rev-vdW-DF2 run on SiHBr3/Mo5Si3(110) (Si-terminated) finished: shortest bond from adsorbate H to surface Mo = 2.13 Å, Br-Si bond length within the adsorbate = 2.21 Å, Si-H bond length within the adsorbate = 1.52 Å
rev-vdW-DF2 run on atomic H adsorbate on the Si termination of Mo3Si(110) after preadsorption of I to an areal density of 5.9 atoms/nm², 1.35 nm² cell finished: shortest bond from adsorbate H to surface Mo = 1.91 Å